bare Mo(110), surface Mo atom (bonded to 10 Mo, and to C of the adsorbate; level with the adsorbate-free surface's top heavy atom; one of 6 alike) beside reacted InMe3 (split into CH3In (on Mo) and 2 × CH3 (on Mo)), coverage 0.89 per nm²
functional: r²SCAN ΔSCF on r²SCAN+rVV10 geometries
remark: its lab check passed, but had no case like this; other products may be lower
Mo 3d5/2 core-level binding energy (CLBE, Fermi-level reference, aligned to one measured peak): 227.76 eV
Mo 3d5/2 chemical shift referenced to the substrate's own Mo 3d5/2 line: -0.14 eV
initial-state contribution to the Mo 3d5/2 core-level shift relative to the substrate peak: -0.01 eV
final-state component of the Mo 3d5/2 CLS (referenced to the substrate line): -0.13 eV

Ru(0001), with a quarter layer of O in hcp hollows (2×2), Mo atom (bonded to 6 F, and to O of the surface) of intact adsorbed MoF6, coverage 0.99 per nm²
functional: RPBE ΔSCF on r²SCAN+rVV10 geometries
remark: its lab check passed, but had no case like this; partly dissociated, with a bond stretched by over 18%; its calibration, in a metal, may not carry over; less sure for a transition metal in a compound
Mo 3d5/2 core-level binding energy (CLBE, Fermi-level reference, aligned to one measured peak): 230.62 eV

adsorbate-free W (110) facet, Mo atom (in ClMo; bonded to Cl, and to 4 W of the surface) of the adsorbed product of the step MoCl3* → MoCl2* + Cl* (earlier: MoCl5 dissociates at its bond to Cl, then the fragment gives Cl to the face), θ = 0.88 nm⁻²
functional: RPBE ΔSCF on r²SCAN+rVV10 geometries
remark: its lab check passed, but had no case like this; one Cl had left the Mo atom beforehand, which the equation doesn't show; its calibration, in a metal, may not carry over; the product may have lower forms; less sure for a transition metal in a compound
Mo 3d5/2 core-level binding energy (CLBE, Fermi-level reference, aligned to one measured peak): 227.18 eV

surface-hydroxylated m-HfO₂(1̄11) (2.3 OH_t and 2.3 OH_br per nm²), Mo atom (in Cl4Mo; bonded to 4 Cl, and to 2 O of the surface) of the adsorbed product of the step O-H* + MoCl5 → O-MoCl4* + HCl, θ = 0.76 nm⁻²
functional: HSE06 ΔSCF on r²SCAN+rVV10 geometries
remark: its lab check passed, but had no case like this; its calibration, in a metal, may not carry over; the product may have lower forms; about the mean of a spin-split line; functionals disagree widely; less sure for a transition metal in a compound
Mo 3d5/2 XPS peak position on a binding-energy scale zeroed at the adsorbate-free surface's vacuum level and calibrated with one measured line: 237.45 eV

amorphous SiO2 with 2.1 OSiMe3 and 2.1 OH per nm², Mo atom (in F5Mo; bonded to 5 F, and to C of the surface) of reacted MoF6 (split into CH3F5Mo (with CH3 from the slab, with no bond to the surface) and F (on Si)), coverage 0.69 per nm²
functional: HSE06 ΔSCF on r²SCAN+rVV10 geometries
remark: its lab check passed, but had no case like this; one small patch, and a learned potential made the glass; the surface is metastable, as it has a lower form; its calibration, in a metal, may not carry over; other products may be lower; less sure, as electrons probably drifted into a level that the hole pulls down; functionals disagree widely; less sure for a transition metal in a compound
Mo 3d5/2 XPS peak position on a binding-energy scale zeroed at the adsorbate-free surface's vacuum level and calibrated with one measured line: 240.65 eV

monoclinic-phase HfO₂(010) capacitor with Mo(110) electrodes and 5.6 excess O atoms per nm², Mo atom (bonded to 10 Mo at 2.58 to 3.21 Å and 2 Hf at 3.18 to 3.65 Å; 2.0 Å from the defect's centre; in the electrode's outer plane) at an O vacancy (1.9 Å into the monoclinic HfO2(010) from the electrode's outer plane) in a stack
functional: r²SCAN ΔSCF
remark: atoms' shifts narrowly missed their lab check; one small model of the interface
Mo 3d5/2 core-electron binding energy (CEBE) from the Fermi level, with one-line calibration to experiment: 227.72 eV
Mo 3d XPS chemical shift from the mean line of the electrode interior in the defect-free stack: -0.42 eV

Ir(111)-(2×2)-O (θ = 1/4, fcc sites), Mo atom (bonded to 5 C and O, and to O of the surface) of intact adsorbed Mo(CO)6, θ = 0.98 nm⁻²
functional: r²SCAN ΔSCF on r²SCAN+rVV10 geometries
remark: its lab check passed, but had no case like this; partly dissociated, with a bond stretched by over 18%; its calibration, in a metal, may not carry over; at best metastable, as a reacted form is lower; a bond of the surface opens; less sure for a transition metal in a compound
Mo 3d5/2 core-level binding energy (CLBE, Fermi-level reference, aligned to one measured peak): 228.16 eV

pristine p(2×2)-reconstructed Si(100) with buckled dimers, Mo atom (in C5MoO5; bonded to 5 C, and to Si of the surface) of reacted Mo(CO)6 (split into C5MoO5 (on Si) and CO (on Si)), θ = 0.85 nm⁻²
functional: r²SCAN ΔSCF on r²SCAN+rVV10 geometries
remark: its lab check passed, but had no case like this; its calibration, in a metal, may not carry over; other products may be lower; less sure for a transition metal in a compound
Mo 3d5/2 XPS peak position on a binding-energy scale zeroed at the adsorbate-free surface's vacuum level and calibrated with one measured line: 233.37 eV